First-principles data

The (0001) intrinsic stacking fault with ...ABABCBCB... stacking in CdSe (P63mc) (with a periodicity of 53 Å) was studied in r2SCAN (remark: not checked against measurements), where its calculated bandgap narrowing equals 0.006 eV, its VBM shift relative to the perfect crystal equals 0.001 eV and its conduction-band-edge shift with respect to the defect-free crystal, ΔE_CBM equals -0.006 eV. Within HSE06 on r2SCAN geometries, the coherent twin boundary on (111) in InAs (F-43m) (a rotation twin, under 2% tensile biaxial strain in the plane, repeated every 35 Å) (remark: not checked against measurements; the cell has little or no gap) is found to have a calculated bandgap narrowing of 0.045 eV, a VBM shift relative to the perfect crystal of 0.042 eV, a conduction-band-edge shift with respect to the defect-free crystal, ΔE_CBM of -0.003 eV and a calculated energy gap E_g of the pristine crystal (no fault) of 0.157 eV. Within HSE06 on r2SCAN geometries, the coherent twin boundary on (111) in BN (F-43m) (a rotation twin, repeated every 36 Å) (remark: not checked against measurements; a shift away from the gap comes only from the repetition) is found to have a calculated bandgap narrowing of -0.045 eV, a VBM shift relative to the perfect crystal of 0.014 eV and a conduction-band-edge shift with respect to the defect-free crystal, ΔE_CBM of 0.060 eV. Within r2SCAN, the four-layer ABAB-stacked (hexagonal) inclusion on (111) in BAs (F-43m) (both interfaces combined, period 53 Å) (remark: not checked against measurements; a shift away from the gap comes only from the repetition) is found to have a calculated bandgap narrowing of 0.067 eV, a VBM shift relative to the perfect crystal of 0.102 eV and a conduction-band-edge shift with respect to the defect-free crystal, ΔE_CBM of 0.035 eV. Within TASK on r2SCAN geometries, the (0001) intrinsic stacking fault with ...ABABCACA... stacking in GaN (P63mc) (2% in-plane biaxial tension (strain), periodic images 51 Å apart) (remark: not checked against measurements) is found to have a calculated bandgap narrowing of 0.081 eV, a VBM shift relative to the perfect crystal of 0.019 eV and a conduction-band-edge shift with respect to the defect-free crystal, ΔE_CBM of -0.062 eV. Within r2SCAN, the intrinsic stacking fault (ISF) on (111) in ZnSe (F-43m) (ε_zz = −3% (z ∥ plane normal), enthalpy at the corresponding fixed σ_zz, repeat distance 44 Å) (remark: not checked against measurements; a shift away from the gap comes only from the repetition) is found to have a calculated bandgap narrowing of -0.022 eV, a VBM shift relative to the perfect crystal of -0.009 eV and a conduction-band-edge shift with respect to the defect-free crystal, ΔE_CBM of 0.013 eV. The inversion domain boundary of the type IDB* on (11-20) in BeO (P63mc) (repeated every 30 Å) was studied in r2SCAN (remark: not checked against measurements), where its calculated bandgap narrowing equals 0.070 eV, its VBM shift relative to the perfect crystal equals 0.064 eV and its conduction-band-edge shift with respect to the defect-free crystal, ΔE_CBM equals -0.006 eV. Within HSE06 on r2SCAN geometries, the (10-10) IDB* in AlN (P63mc) (with a periodicity of 30 Å) (remark: not checked against measurements) is found to have a calculated bandgap narrowing of 0.085 eV, a VBM shift relative to the perfect crystal of 0.073 eV, a conduction-band-edge shift with respect to the defect-free crystal, ΔE_CBM of -0.012 eV and a calculated energy gap E_g of the pristine crystal (no fault) of 5.596 eV.